DFT results

According to HISS, cobalt platinum nickel silicide (CoPtNi2Si4) [I4mm] (biaxial ε_∥ = -2.4%, (001) plane) has a calculated band gap of 0.0 eV.

According to mBEEF, SrPb3 [Pm-3m] (remark: doubtful) has a density of states within about 0.2 eV of the Fermi level of 0.481 states/eV per atom and a mean Fermi velocity of 4.735 10⁵ m/s.

According to r²SCAN+rVV10, Sn2TiTe2Se4 [C2/m] (biaxial ε_∥ = -2%, (001) plane) has a density of states within about 0.2 eV of the Fermi level of 0.374 states/eV per atom, an energy relative to the unstrained cell of 6.043 meV/atom and a mean in-plane stress, positive in tension of -1.745 GPa.

At the r²SCAN level, MoCo [R-3m] (remark: not the ground state) shows a density of states within about 0.2 eV of the Fermi level of 0.821 states/eV per atom, a mean Fermi velocity of 5.075 10⁵ m/s, a spin polarisation near the Fermi level of -2.98 % and a largest spin moment on one atom of 1.701 μB.

According to GGA-PBEsol, In2Zr2Se3S3 [Pm] (+3% biaxial strain in the (001) plane, other dimensions held) has a density of states within about 0.2 eV of the Fermi level of 0.614 states/eV per atom, an energy relative to the unstrained cell of 6.369 meV/atom and a mean in-plane stress, positive in tension of 1.291 GPa.

According to GGA-PBEsol, molybdenum nickel antimonide (MoNi9Sb2) [P4/mmm] has an energy of formation of -0.1 eV/atom.

According to HISS, TaGe2 [P6222] has an elastic constant C33 of 471.0 GPa, an elastic constant C44 of 124.3 GPa, a Poisson's ratio (Hill average) of 0.206, a longitudinal speed of sound in a polycrystal of 5.555 km/s, a transverse speed of sound in a polycrystal of 3.380 km/s and an elastic Debye temperature of 443.6 K.

According to GGA-PBEsol, sodium molybdenum oxide (Na3MoO4) [I-42m] has a largest spin moment on one atom of 0.596 μB.

According to PET-OMat-S (machine-learned potential), Zr2V2SiGe [I4mm] has an energy of formation of -0.7 eV/atom.

At the GGA-PBEsol level, Co6Cu2AgAl6 intermetallic [Fmmm] shows a net moment of 0.5 μB/atom.

At the r²SCAN+rVV10 level, SnPt3S8 [C2/m] (remark: doubtful) shows a hole mass (harmonic mean over directions) of 0.944 m_e.

At the r²SCAN level, Ag2AlGaSe4 [I-4] (-1.6% biaxial strain in the (001) plane) shows a mean electron mass of 0.13 m_e.

At the r²SCAN level, In6PAs5 [C222] (biaxial ε_∥ = +3%, (100) plane) shows a lattice constant a of 5.873 Å, a lattice constant b of 18.77 Å, a lattice constant c of 6.258 Å, a density of 5.270 g/cm³, a mean distance to the nearest neighbour of 2.638 Å and a shortest distance from In to its first shell of neighbours of 2.602 Å.

According to TASK, rubidium lead cadmium selenide (Rb2PbCd2Se4) [C2/m] (at 4 gigapascals) has an onset of strong absorption (10 per μm) of 3.692 eV, a reflectance at 589 nm of 17.62 %, a refractive index at 589 nm of 2.447, an extinction coefficient at 589 nm of 0.000, a refractive index at 193 nm of 1.642 and an extinction coefficient at 193 nm of 1.540.

According to SevenNet-l3i5 (machine-learned potential), NbCoNiAl intermetallic [F-43m] has a volume of 13 Å³/atom.

At the HSE06 level, ZnCd4Se2Te3 [Cm] shows a calculated band gap of 1.2 eV.

According to r²SCAN, In4AlP3Sb2 [Imm2] (on the lattice of Ga4AlP3Sb2) has a calculated smallest direct gap of 0.729 eV.

According to r²SCAN, Ti5WV4 [P4/mmm] (at 4 GPa) has a bulk modulus of 165 GPa.

According to rev-vdW-DF2, GeSb4Se7 [P-3m1] has a volume of 26 Å³/atom.

According to HSE06, zinc aluminum gallium oxide (Zn4AlGaO7) [P63/mmc] (biaxial ε_∥ = -1.5%, (0001) plane) has a calculated smallest direct gap of 2.994 eV.

At the r²SCAN level, CsKGe2P2 [P3m1] shows a calculated band gap of 0.7 eV.

At the HSE06 level, AgSc4AlSe8 [P-42m] (+2.4% uniaxial strain along [100], other dimensions held) shows a calculated band gap of 2.6 eV.

According to GGA-PBEsol, HfRh3B [Pm-3m] (on the lattice of LaRh3B) has a shear modulus (Hill average) of 77.02 GPa, a Young's modulus (Hill average) of 196.5 GPa, an elastic constant C11 of 283.4 GPa, an elastic constant C12 of 77.32 GPa, an elastic constant C44 of 63.29 GPa and a Poisson's ratio (Hill average) of 0.276.

At the r²SCAN level, Ta5CoRu5Pt intermetallic [Imm2] (shear strain of +4.5% between the [010] and [001] directions) shows a mean distance to the nearest neighbour of 2.601 Å, a shortest distance from Ru to its first shell of neighbours of 2.566 Å and a longest distance from Ru to its first shell of neighbours of 3.149 Å.

At the GGA-PBEsol level, Ti2CuAl intermetallic [P21/m] (uniaxially strained by -2.4% along [100]) shows a density of states within about 0.2 eV of the Fermi level of 0.755 states/eV per atom, an energy relative to the unstrained cell of 3.046 meV/atom and a uniaxial stress, positive in tension of -2.357 GPa.

At the HSE06+D3 level, C5H9NO6S [P-1] (+3% uniaxial strain along [001]) shows a calculated band gap of 4.6 eV.

According to GGA-PBEsol, Mg3WCu12 intermetallic [P4/mmm] has an energy of formation of 0.1 eV/atom.

At the PBEsol+DMFT level, Mn2Fe2PtNi3 intermetallic [C2/m] shows a largest lasting moment of a d shell in the paramagnet of 3.203 μB and a largest instantaneous moment of a d shell of 3.443 μB.

According to r²SCAN+D3(BJ), Ta2ZrS2Se4 [P3m1] has a reflectance at 589 nm of 24.11 %, a refractive index at 589 nm of 2.782, an extinction coefficient at 589 nm of 0.599, a refractive index at 193 nm of 2.145 and an extinction coefficient at 193 nm of 2.047.

According to GGA-PBEsol, In5BAs4Sb2 [P3m1] has a bulk modulus of 53 GPa.

At the r²SCAN level, B4P2AsSb [P3m1] shows a volume of 14 Å³/atom.

According to rMS-RPBEl, platinum tantalum fluoride (PtTaF6) [Fm-3m] has a density of states within about 0.2 eV of the Fermi level of 0.989 states/eV per atom.